Calculations on the reaction W((CH3)3CN)(N(CH3)2)2* → W((CH3)3CN)(N(CH3)2)* + N(CH3)2* on W(110) with rev-vdW-DF2 yield a r(W···N) of the scissile bond in the transition structure of 2.78 Å, a magnitude of the TS imaginary frequency with the slab atoms held fixed of 234 cm-1, a net charge on the adsorbate at the saddle point (Bader partitioning) of -0.93 e and a ZPVE correction to the forward barrier height of -0.05 eV.